First-principles data

formula  space group  method  N(E) within ~0.4 eV of E<sub>F</sub> [states/eV per atom]
V-Au compound VAu  P4/nmm, no. 129  r²SCAN+D3(BJ)  1.037
La<sub>6</sub>GeBi<sub>2</sub>Te<sub>3</sub>  C2/m, no. 12  GGA-PBEsol  0.388